compound; case; functional; remark; result
the aqueous cleavage of the Ge-Ge bond of GeH(GeH3)(OH)-GeH3 (a cluster model of germanium) by water; 3 further explicit waters, in pure water, direct path with no adduct; PBE0-D3(BJ)/SMD//B3LYP-D4; this method missed its lab check; "complexation free energy at 25 °C (reactant complex minus separated reactants) 8.8 kJ/mol; free energy of activation for step 1 (Ge-Ge bond rupture with Ge-O bond formation) relative to the separate reactants at 25 °C 141.6 kJ/mol; Gibbs energy with respect to the infinitely separated reactants of the intermediate with the bond cleaved and a new group attached to the centre at 25 °C 125.0 kJ/mol; relative Gibbs energy of the post-reaction complex (25 °C, separated reactants as zero) 22.3 kJ/mol"
wurtzite Al0.75Sc0.25N with Y on 8.33% of the cation sites; stress-free, one quasi-random Al32Sc12Y4N48 cell; HSE06 hybrid DFT; this method missed its lab check; calculated band gap (counting any defect levels) 4.5 eV
reaction NbO(NH2)2(g) → NbO(NH2)(g) + NH2(g); -; ωB97M-V//ωB97X-D3(BJ); not checked against measurements; BDE(0 K) 4.53 eV
the gas-phase silylation SiH3Cl + SiH4 → Si2H6 + HCl; -; transition-state theory with Eckart tunneling on ωB97M-V//ωB97X-D3(BJ); not checked against measurements; "log₁₀[k∞(100 °C)/(cm³ molec⁻¹ s⁻¹)] -47.0; log₁₀[k∞(200 °C)/(cm³ molec⁻¹ s⁻¹)] -39.6; log₁₀[k∞(300 °C)/(cm³ molec⁻¹ s⁻¹)] -34.7; log₁₀[k∞(400 °C)/(cm³ molec⁻¹ s⁻¹)] -31.3"
Si–O bond cleavage in Si(OH)3-OSiH3 (SiO2 cluster model) by HF with acetic acid in aqueous solution; 3 further explicit waters, etchant at 1 mol/L, its parts already together, associative path; ωB97M-V/SMD//B3LYP-D4; "this method missed its lab check; in ωB97M-V/SMD it lies below a neighboring minimum, so is no barrier from that side"; "TS2 free energy referenced to the free reactants (H-transfer step, T = 25 °C) 28.7 kJ/mol; ΔG(TS4) vs. separated reactants (Si–O cleavage, 25 °C) 38.1 kJ/mol"
splitting of a free CoOCl molecule into neutral CoCl and O fragments; -; ωB97M-V//ωB97X-D3(BJ); "not checked against measurements; unsure, as CCSD(T) disagrees"; BDE(0 K) 3.86 eV
gas-phase ion-pair dissociation e⁻ + BF2(OH) → BF(OH)⁺ + F⁻ + e⁻; -; r2SCAN-D4//ωB97X-D3(BJ); not checked against measurements; thermochemical onset at 0 K 11.56 eV
InGaZnO4 quenched into the amorphous state at 270 K ps⁻¹; O atom (neighbours Ga at 1.84 Å (which has 4 O), In at 2.05 Å (4 O), In at 2.20 Å (6 O)), defect-free, quenched sample 2, 1 eV broadening, energy scale calibrated to ZnO's measured peak; r2SCAN with a full core hole; "not checked against measurements; a learned potential made the glass"; "O K-edge XANES peak height (absolute cross section, peak 1 of 3) 1.03 Mb; O K-edge XAS peak cross-section (peak 2 of 3) 0.76 Mb; O K-edge XANES peak cross-section (peak 3 of 3) 0.39 Mb"
dissociative ionization of gaseous CuCl(PH3) into Cu(PH3) + Cl⁺ + 2 e⁻ by electron impact; -; PBE0-D3(BJ)//ωB97X-D3(BJ); not checked against measurements; thermochemical onset at 0 K 17.87 eV
NH3 adsorbed on Mo(110)-(2×1)-O with 0.5 ML O in threefold hollows; coverage 0.89 per nm², intact; r2SCAN+rVV10; not checked against measurements; Ead (negative values indicate attraction to the surface) -1.19 eV
a stack of MoSe2, WSe2 and WSe2 (bottom to top) in AbA BaB CbC stacking; sites lettered from the bottom, anions in capitals, strained to a common lattice; HSE06 on r2SCAN+rVV10 geometries; not checked against measurements; "energy of the valence band top at the Gamma point measured from the vacuum level above -5.290 eV; VBM weight on layer 1 from the bottom 14 %; VBM weight on layer 2 from the bottom 62 %; VBM weight on layer 3 from the bottom 23 %; CBM at K vs. vacuum (top surface) -3.736 eV; projected weight of the lowest-energy conduction band state on layer 1 from the bottom 100 %"
amorphous SiO2 with 4.1 OH per nm²; "tricarbonyl(cycloheptatriene)molybdenum adsorbed on a full inhibitor layer of acetic acid (bound by AcOH + OH* → C2H3O2* + H2O; 3.4 per nm²), 1.45 nm² cell"; HSE06-D3(BJ)//r2SCAN+rVV10; "not checked against measurements; one patch of a glass that a learned potential made; the slab has a lower form"; adsorption energy of the intact molecule, negative when bound -0.78 eV